| Formula | Space group | Method | Result |
|---|---|---|---|
| orthorhombic Tc2Ti2Ba5O13(010) surface | Cmcm | r2SCAN | ionization energy 1.8 eV |
| orthorhombic Zn4SiN4 | Cmc21 | r2SCAN | calculated E_g 1.2 eV |
| triclinic Mo3LaSr3O12(001) surface | P-1 | r2SCAN+U | surface energy 0.6 J/m² |
| hexagonal KFe2Ge3O11H3 | P63/m | r2SCAN+U | density 4.67 g/cm^3; formation energy ΔE_cp relative to the most competing phases 45 meV per atom |